DFT results

Crystal & System & Theory & Remark & Result \\
\hline
α-cristobalite SiO2(101) with 4.9 Q³ silanols/nm² & C atom (in C2H7HfO3Zn; bonded to 2 H, C and Zn) of the adsorbed product of the step Hf-O-H* + ZnEt2 → Hf-O-ZnEt* + C2H6 (earlier: HfCl4 binds at O-H and loses Cl as HCl, then H2O replaces the grafted group's Cl with OH, releasing HCl (three times)), θ = 0.61 nm⁻² & r²SCAN ΔSCF on r²SCAN+rVV10 geometries & its lab check passed, but had no case like this; the product may have lower forms & core-level C 1s binding energy (from the vacuum level of the adsorbate-free surface, calibrated to one measured line) 289.52 eV \\
adsorbate-free Co (0001) facet & C atom (bonded to 2 F and C, and to Co of the surface; one of 2 alike) of intact adsorbed hexafluorobutadiene, θ = 1.19 nm⁻² & RPBE ΔSCF on r²SCAN+rVV10 geometries & its lab check passed, but had no case like this & core-level C 1s binding energy (from the Fermi level, calibrated to one measured line) 287.66 eV \\
gaseous bis(acetylacetonato)tin (Sn(acac)2) & C atom (bonded to 3 H and C; one of 4 alike), isolated, in vacuum & HSE06 ΔSCF on r²SCAN+rVV10 geometries & - & core-level C 1s binding energy (from the vacuum level, calibrated to one measured line) 290.59 eV; core-level C 1s binding-energy shift (relative to C bonded to 4 H in gaseous CH4) -0.25 eV \\
bare, unpassivated (110) NiAl & C atom (bonded to 3 H and N; one of 8 alike) of intact adsorbed Hf(NMe2)4, θ = 1.08 nm⁻² & RPBE ΔSCF on r²SCAN+rVV10 geometries & its lab check passed, but had no case like this & core-level C 1s binding energy (from the Fermi level, calibrated to one measured line) 285.34 eV \\
bare, unpassivated (100) TiN & C atom (bonded to 3 H and N; one of 6 alike) of intact adsorbed ZrCp(NMe2)3, θ = 0.86 nm⁻² & RPBE ΔSCF on r²SCAN+rVV10 geometries & its lab check passed, but had no case like this & core-level C 1s binding energy (from the Fermi level, calibrated to one measured line) 286.19 eV \\
adsorbate-free Ir (111) facet & C atom (in C9H15Pt; bonded to 3 C and Pt) of the adsorbed product of the step Pt(MeCp)Me3 → C9H15Pt* + H* (Pt(MeCp)Me3 dissociates at a C-H bond of the ring's methyl), θ = 0.98 nm⁻² & RPBE ΔSCF on r²SCAN+rVV10 geometries & its lab check passed, but had no case like this; the product may have lower forms & core-level C 1s binding energy (from the Fermi level, calibrated to one measured line) 285.02 eV \\
Mo(110)-(2×1) with 0.5 ML of O in threefold hollow sites & C atom (bonded to 3 H and C; 3.8 Å above the adsorbate-free surface's top heavy atom) of intact adsorbed acetylacetone (enol), θ = 0.89 nm⁻² & PBEsol ΔSCF on r²SCAN+rVV10 geometries & its lab check passed, but had no case like this; at best metastable, as a reacted form is lower; the hole is probably overscreened in this small cell & core-level C 1s binding energy (from the Fermi level, calibrated to one measured line) 285.57 eV \\
gaseous trifluoroiodomethane (CF3I) & C atom (bonded to 3 F and I), isolated, in vacuum & RPBE ΔSCF on r²SCAN+rVV10 geometries & - & core-level C 1s binding energy (from the vacuum level, calibrated to one measured line) 298.63 eV; core-level C 1s binding-energy shift (relative to C bonded to 4 H in gaseous CH4) 7.79 eV \\
amorphous Al2O3 bearing 7.2 OH groups per square nanometer & C atom (bonded to H, O and 2 C) of intact adsorbed iPrOH, θ = 0.90 nm⁻² & HSE06 ΔSCF on r²SCAN+rVV10 geometries & one small patch, and a learned potential made the glass; the surface is metastable, as it has a lower form & core-level C 1s binding energy (from the vacuum level of the adsorbate-free surface, calibrated to one measured line) 292.65 eV \\
bare Si(100), with buckled dimers (p(2×2)) & C atom (bonded to 3 H and N; one of 6 alike) of intact adsorbed ZrCp(NMe2)3, coverage 0.85 per nm² & PBEsol ΔSCF on r²SCAN+rVV10 geometries & its lab check passed, but had no case like this; partly dissociated, with a bond stretched by over 18% & core-level C 1s binding energy (from the vacuum level of the adsorbate-free surface, calibrated to one measured line) 291.17 eV \\
bare, unpassivated (110) RuAl & C atom (bonded to 3 H and N; one of 6 alike) of intact adsorbed Sn(NMe2)4, θ = 1.00 nm⁻² & r²SCAN ΔSCF on r²SCAN+rVV10 geometries & its lab check passed, but had no case like this; partly dissociated, with a bond stretched by over 18%; at best metastable, as a reacted form is lower & core-level C 1s binding energy (from the Fermi level, calibrated to one measured line) 285.08 eV \\
bare Ru(0001) & C atom (bonded to H and 2 C; one of 2 alike) of intact adsorbed aniline, coverage 0.99 per nm² & PBEsol ΔSCF on r²SCAN+rVV10 geometries & its lab check passed, but had no case like this & core-level C 1s binding energy (from the Fermi level, calibrated to one measured line) 284.74 eV \\
gaseous formaldehyde (HCHO) & C atom (bonded to 2 H and O), isolated, in vacuum & PBEsol ΔSCF on r²SCAN+rVV10 geometries & - & core-level C 1s binding energy (from the vacuum level, calibrated to one measured line) 294.59 eV; core-level C 1s binding-energy shift (relative to C bonded to 4 H in gaseous CH4) 3.75 eV \\
gaseous (cyclopentadienyl)indium (InCp) & C atom (bonded to H, 2 C and In; one of 5 alike), isolated, in vacuum & RPBE ΔSCF on r²SCAN+rVV10 geometries & its lab check passed, but lacked some of these elements & core-level C 1s binding energy (from the vacuum level, calibrated to one measured line) 289.76 eV; core-level C 1s binding-energy shift (relative to C bonded to 4 H in gaseous CH4) -1.08 eV \\
amorphous HfO2 with 6.7 OH per nm² & C atom (bonded to O and 2 C, and to O of the surface) of intact adsorbed acetone, coverage 0.84 per nm² & PBEsol ΔSCF on r²SCAN+rVV10 geometries & its lab check passed, but had no case like this; one small patch, and a learned potential made the glass; a bond of the surface opens & core-level C 1s binding energy (from the vacuum level of the adsorbate-free surface, calibrated to one measured line) 292.52 eV \\
pristine monoclinic ZrO2(-111) & C atom (in C4F4; bonded to F and C, and to O of the surface) of reacted hexafluorobutadiene (split into C4F4 (on O and Zr) and 2 × F (on Zr)), θ = 0.75 nm⁻² & PBEsol ΔSCF on r²SCAN+rVV10 geometries & its lab check passed, but had no case like this; other products may be lower; less sure, as electrons probably drifted into a level that the hole pulls down & core-level C 1s binding energy (from the vacuum level of the adsorbate-free surface, calibrated to one measured line) 294.76 eV \\